r2SCAN meta-GGA gives Ca3RuCu2 (I41/amd) a volume of 23.8 Å³ per atom.

r2SCAN meta-GGA gives Ba2Sc2Se5 (No. 62) a volume of 29.4 Å³ per atom.

r2SCAN+rVV10 predicts that CmSBr (No. 59) has a computed band gap of 2.70 eV.

r2SCAN meta-GGA predicts that BaSrZrO4 (No. 113) has an energy of formation of -3.39 eV per atom.

r2SCAN+rVV10 predicts that Cu3In2Ga3P2S6 (No. 115) has a bulk modulus of 83 GPa.

r2SCAN+rVV10 predicts that BiAl3O6 (P-1) has a net moment of 0.00 μB per atom.

r2SCAN+rVV10 gives CoBi3(100) (No. 13) a surface energy of 0.29 J/m².

r2SCAN meta-GGA gives Ta2Cr3Pd7 (No. 164) a volume of 15.2 Å³ per atom.